Calculated properties

| compound | space group | system | theory | calculated band gap [eV] | experiment |
|---|---|---|---|---|---|
| AgCu | No. 123 | - | DFT-HSE06 | 0.00 | - |
| SrCaAuGa | R3m | on the lattice of SrCaRhGa | DFT-r2SCAN | 0.00 | - |
| In₂GaAlO₆ | No. 187 | at 20 GPa | DFT-PBEsol | 2.44 | - |
| NbSi₃C₃Sn | No. 6 | - | DFT-r2SCAN | 0.00 | - |
| Ga4N2AsSb | Pmm2 | - | BEEF-vdW | 0.00 | - |
| Cs₄ZnP₂ | No. 166 | (0001) in-plane biaxial strain of -1.6% | HISS+SOC | 1.79 | - |
| ZnO | F-43m | -1.6% uniaxial strain along [110] | DFT-r2SCAN | 1.10 | unstrained ZnO (zinc blende, F-43m): band gap = 3.27 eV |
| BaPbO₃ | No. 12 | - | DFT-HSE06 | 2.23 | - |
| Ca2RhAuN | P4/mmm | - | DFT-PBEsol | 0.00 | - |
| NiAuPb₂ | No. 164 | (10-10) in-plane biaxial strain of -1.2% | SCAN | 0.00 | - |
| TaW₂N₃ | No. 8 | - | AM05 | 0.00 | - |
| MgCd₂S₃ | No. 164 | (0001) in-plane biaxial strain of +4.5% | RS-DDH | 1.81 | - |